Calculated properties

| Compound | Functional | Remark | Activation barrier from the adsorbed reactant [eV] |
|---|---|---|---|
| RuO(C6H6)(ads) → Ru(C6H6)(ads) + O(ads) on the Ru(10-11) surface | rev-vdW-DF2 | this method missed its lab check; close to its periodic image, so may depend on the cell's size | 0.32 |